Computed values

Within r2SCAN-D4//PBE0-D3(BJ), the gas-phase reaction GaH2(NHtBu) → GaH2 + NHtBu (remark: not checked against measurements) is found to have a bond dissociation enthalpy at 298 K of 345.3 kJ/mol.

the gas-phase reaction GeF4(PH3) → GeF4 + PH3 was studied in ωB97M-V//PBE0-D3(BJ) (remark: not checked against measurements), where its bond dissociation enthalpy at 298 K equals 7.9 kJ/mol, its Gibbs energy of reaction at 298 K and 1 bar equals -28 kJ/mol, its Gibbs energy of reaction at 500 K and 1 bar equals -55 kJ/mol and its Gibbs energy of reaction at 700 K and 1 bar equals -80 kJ/mol.

the gas-phase reaction TiF4(NH2Me) → TiF4 + MeNH2 was studied in ωB97M-V//PBE0-D3(BJ) (remark: not checked against measurements), where its bond dissociation enthalpy at 298 K equals 85.9 kJ/mol, its Gibbs energy of reaction at 298 K and 1 bar equals 42 kJ/mol, its Gibbs energy of reaction at 500 K and 1 bar equals 12 kJ/mol and its Gibbs energy of reaction at 700 K and 1 bar equals -18 kJ/mol.

the gas-phase reaction GeH2Et2 → GeH2Et + Et was studied in ωB97M(2)//PBE0-D3(BJ), where its bond dissociation enthalpy at 298 K equals 321.1 kJ/mol.